DFT results

[DFT-r2SCAN] Mg2CdZn3O6 (Cm), La_Mg (site 2 of 2), site fraction 1/6: substitutional energy = -0.2 eV
[DFT (LDA)] h-barium titanate, In_Ti (site 2 of 2), site fraction 1/6 (remark: doubtful: it includes the strain energy of another functional's geometry): substitutional energy = 6.7 eV